Calculated properties

transition-state theory on ωB97M-V//r²SCAN+rVV10 run on amorphous SiO2 with 4.1 OH/nm², reaction O-H* + Ru(tmm)(CO)3 → O-Ru(CO)3(tmm·H)* (Ru(tmm)(CO)3 = tricarbonyl(trimethylenemethane)ruthenium) at a full inhibitor layer of trimethoxy(phenyl)silane (bound by SiPh(OMe)3 + H* → SiC8H11O2* + CH4O; 2.1 per nm²), less one molecule per cell,, in-plane cell area 1.45 nm², pressure of the gas 10 Pa (remark: not checked against measurements; from a constrained structure, not a true saddle; one patch of a glass that a learned potential made; the reference layer relaxed to a lower form; the slab has a lower form; with estimated vibrations) finished: Arrhenius activation energy of the reaction from the adsorbed state at 250 °C = 1.63 eV, log10 of the rate constant from the adsorbed state in s⁻¹ at 250 °C = -3.7, log k_b (base 10, backward reaction, s⁻¹) at 250 °C = -2.4, log10 of the gross forward rate per site in s⁻¹ at 250 °C, not corrected for the reverse reaction = -10.2